First-principles data

Rb2CdPbTe4 [I-42m] / HSE06 hybrid DFT / effective mass of electrons: 0.33 mₑ
Zr2FeAu [Pmc21] / TASK / density of states N(E) averaged over approximately EF ± 0.2 eV: 0.836 states/eV per atom
CrCd3 [Pm-3m] / HSE06 hybrid DFT (remark: not the ground state) / magnetic moment per atom: 1.10 μB/atom
FeCo8 [I4/mmm, tetragonal] / SevenNet-l3i5 (machine-learned potential) / mean atomic volume: 11.0 Å³ per atom
Y4GeBiSe2 [Cmmm] / PET-OMAD-S (machine-learned potential) / energy relative to the ordered P2/m structure: -19.32 meV atom⁻¹
Nb5W4 [I4/mmm, tetragonal], -0.5% equibiaxial strain in (001) / MACE-MPA-0 (machine-learned potential) / E_strained − E_unstrained: 1.332 meV atom⁻¹ / avg. in-plane stress (+ = tension): -2.439 GPa
AuIn2SnBi [P3m1, trigonal], +3% equibiaxial strain in (0001) / DFT (PBEsol) (remark: doubtful) / E_strained − E_unstrained: 8.020 meV atom⁻¹
PoAsBr [P3m1, trigonal] / LDA (VWN) (remark: doubtful: the gap is so narrow that the bands may be inverted) / effective mass of electrons: 0.27 mₑ
PdTa2Ge2 [C2/m, monoclinic] / MACE-MPA-0 (machine-learned potential) / lowest Γ-point phonon frequency excluding acoustic modes (imaginary reported as negative): 63.12 1/cm
Sc5Co4In [P4/mmm, tetragonal] / DFT (PBEsol) / ρ: 5.968 g/cm^3 / average nearest-neighbor distance: 2.705 Å / unit-cell parameter a: 3.102 Å / c-axis lattice parameter: 16.64 Å / average of the 12 shortest interatomic distances from the In site: 3.103 Å
TaMoN2 [Pmm2, orthorhombic] / RPA@r2SCAN / heat of formation: -0.79 eV per atom
Ag4ScGaB2S8 [C2, monoclinic] / HSE06 hybrid DFT / ρ: 4.390 g/cm^3 / average nearest-neighbor distance: 2.140 Å / unit-cell parameter a: 7.892 Å / b-axis length: 9.989 Å / c-axis lattice parameter: 7.909 Å / conventional unit cell angle β: 90.31 degrees
ZrSiSe4 [I41/a, tetragonal] / DFT (PBEsol) / mean atomic volume: 21.7 Å³ per atom
Mn2Co4AlSn [R-3m], on the lattice of Mn2Co4AlGe / DFT (PBEsol) / density of states N(E) averaged over approximately EF ± 0.2 eV: 0.367 states/eV per atom / spin polarization ratio near the Fermi energy: 92.90 % / Voigt–Reuss–Hill shear modulus: 120.7 GPa / Hill-averaged Young's modulus: 316.1 GPa / stiffness matrix element C11: 475.4 GPa / stiffness matrix element C12: 192.2 GPa
W2Ta2S5Te3 [P3m1] / rev-vdW-DF2 / heat of formation: -0.67 eV per atom
Al4B3P3As4 [R3m, rhombohedral] / r2SCAN meta-GGA / mean atomic volume: 18.0 Å³ per atom
ScGaWO6 [P-31c, trigonal] / r2SCAN meta-GGA / heat of formation: -2.65 eV per atom
YPdSi [P63/mmc, hexagonal] / HSE06 hybrid DFT / mean atomic volume: 19.3 Å³ per atom
Li2CdSiSe2Te2 [Fmm2, orthorhombic] / SG4 / heat of formation: -0.58 eV per atom
Pb4CdTe5 [Immm, orthorhombic] / GFN1-xTB (tight binding) / bulk modulus: 76 GPa
Ir3Co4 [R3m, rhombohedral] / PET-OMat-S (machine-learned potential) / Voigt–Reuss–Hill shear modulus: 134.3 GPa / Hill-averaged Young's modulus: 337.1 GPa / stiffness matrix element C11: 461.1 GPa / stiffness matrix element C12: 134.3 GPa / stiffness matrix element C13: 114.6 GPa / stiffness matrix element C33: 420.4 GPa
BaPrAlO4 [I4mm, tetragonal] / LDA+U+SOC / effective mass of electrons: 0.55 mₑ
Zr5Al3 [I4/mcm, tetragonal] / r2SCAN meta-GGA (remark: doubtful: the average over energy may be far from the value at the Fermi level itself, and can even change the other way) / density of states N(E) averaged over approximately EF ± 0.4 eV: 1.025 states/eV per atom
CsKTeSe [P3m1] / r2SCAN meta-GGA / effective mass of electrons: 0.37 mₑ
ZrNb2MoGe4 [R-3m, rhombohedral] / WC / density of states N(E) averaged over approximately EF ± 0.2 eV: 0.913 states/eV per atom
Ge3Se2Te [P3m1, trigonal] / MVS / hole conductivity effective mass (directional harmonic mean): 0.407 mₑ
naquite (FeSi), +1.5% strain applied along the [110] axis / DFT (PBEsol) / E_strained − E_unstrained: 2.714 meV atom⁻¹ / axial stress under uniaxial loading (tensile positive): 5.443 GPa
Fe2Sn [P-3m1] / r2SCAN meta-GGA / bulk modulus: 118 GPa
SmFe2C2 [I4/mmm, tetragonal] / r2SCAN meta-GGA (remark: doubtful) / magnetic moment per atom: 0.94 μB/atom
C2F6Hg2O6Se2 [P-1, triclinic], pressure: 1.5 GPa / optB88-vdW / mean atomic volume: 14.4 Å³ per atom
HfFeNi6 [P4/mmm, tetragonal], +2% strain applied along the [001] axis / AM05 / density of states N(E) averaged over approximately EF ± 0.2 eV: 0.569 states/eV per atom / spin polarization ratio near the Fermi energy: -30.63 % / largest on-site spin moment: 2.985 Bohr magnetons
Sc4PtCu2Ga [R-3m, rhombohedral] / PBEsol+SOC / density of states N(E) averaged over approximately EF ± 0.2 eV: 0.744 states/eV per atom